DFT results

crystal & symmetry & system & theory & result \\
\hline
Li$_{2}$SrTa$_{2}$S$_{7}$ & No. 139 & - & DFT-PBEsol & volume per atom 19.7 Å³/atom \\
MoSeTe & - & isolated sheet & HSE06@PBE & computed energy band gap 1.59 eV \\